First-principles data

| formula | space group | case | method | remark | result |
|---|---|---|---|---|---|
| Zr₂TaNbGe₂ | Immm, no. 71 | +2.4% biaxial strain in (001), no Poisson relaxation | DFT-PBEsol | - | strain energy 23.18 meV per atom; mean in-plane normal stress in the tension-positive convention 8.110 GPa |
| Ca₂ZnSb₂ | C2/m, no. 12 | +2% biaxial strain in (010), no Poisson relaxation | DFT (r2SCAN) | - | strain energy 6.367 meV per atom; mean in-plane normal stress in the tension-positive convention 1.812 GPa |
| UCoAl | P6̄2m, no. 189 | +2.25% biaxial strain in (0001), no Poisson relaxation | PET-OMat-S (machine-learned potential) | - | strain energy 11.67 meV per atom; mean in-plane normal stress in the tension-positive convention 4.782 GPa |
| rock-salt BaS | Fm-3m | +2.4% biaxial strain in the (111) plane | MACE-MPA-0 (machine-learned potential) | - | strain energy 9.085 meV per atom; mean in-plane normal stress in the tension-positive convention 1.762 GPa |
| V₈Ta | I4/mmm, no. 139 | -0.75% (001) biaxial strain | MACE-MPA-0 (machine-learned potential) | - | strain energy 1.243 meV per atom; mean in-plane normal stress in the tension-positive convention -1.920 GPa |
| ZnO₂ | Pa3̄, no. 205 | [111] axis strained uniaxially by +3% | PET-MAD-S 1.6+D3(BJ) (machine-learned potential) | - | strain energy 4.883 meV per atom; uniaxial normal stress (compression negative) 5.684 GPa |
| Rh | Fm3̄m, no. 225 | -2% (110) biaxial strain | SevenNet-0 (machine-learned potential) | - | strain energy 11.98 meV per atom; mean in-plane normal stress in the tension-positive convention -6.788 GPa |
| Ca3GeO | Imma | +2% uniaxial strain along [100], other dimensions held | PET-OMat-S+D3(BJ) (machine-learned potential) | - | strain energy 3.219 meV per atom; uniaxial normal stress (compression negative) 2.459 GPa |
| wurtzite-derived Zn₂PN₃ | - | +2.4% [100] uniaxial strain, lateral dimensions fixed | PET-OMAD-S (machine-learned potential) | - | strain energy 5.815 meV per atom; uniaxial normal stress (compression negative) 7.279 GPa |
| PbHfS₃ | R3c, no. 161 | -2.4% biaxial strain in (0001), no Poisson relaxation | DFT-PBEsol | doubtful: two programs disagree under PBEsol | strain energy 18.62 meV per atom |
| TiB | Pnma | +2.4% biaxial strain in the (010) plane, other dimensions held | CHGNet 0.3.0 (machine-learned potential) | - | strain energy 13.78 meV per atom; mean in-plane normal stress in the tension-positive convention 8.075 GPa |
| Pt₆AgAu | P4/mmm, no. 123 | +1.5% (001) biaxial strain | DFT (r2SCAN) | doubtful | strain energy 4.043 meV per atom |
| Cu2CdIn2Se5 | Cm | +0.8% biaxial strain in the (001) plane | DFT (r2SCAN) | - | strain energy 0.667 meV per atom; mean in-plane normal stress in the tension-positive convention 0.520 GPa |
| ZnAl₂O₄ spinel | Fd3̄m, no. 227 | [110] axis strained uniaxially by +0.5% | DFT (r2SCAN) | - | strain energy 0.199 meV per atom; uniaxial normal stress (compression negative) 1.519 GPa |
| HfPdSi | Pnma, no. 62 | +3% (001) biaxial strain | DFT-PBEsol | - | strain energy 27.18 meV per atom; mean in-plane normal stress in the tension-positive convention 8.834 GPa |
| ferroelectric LiTaO₃ | R3c, no. 161 | +2.25% [0001]/[112̄0] shear strain | SevenNet-l3i5 (machine-learned potential) | - | strain energy 1.166 meV per atom; τ 1.522 GPa |